[r2SCAN] YRhAg2 (space group P4/mmm, No. 123): resistivity times mean free path along worst axis = 36.8 ×10⁻¹⁶ Ω m²
[r2SCAN] T′-La2PdO4 (space group I4/mmm): shear modulus = 58.8 GPa, Young's modulus = 154 GPa, Poisson ratio = 0.31, density = 7.16 g/cm³, hydrostatic bulk modulus = 134 GPa, universal anisotropy index = 0.88; vs measured: density = 7.177 g/cm³ (powder, X-ray)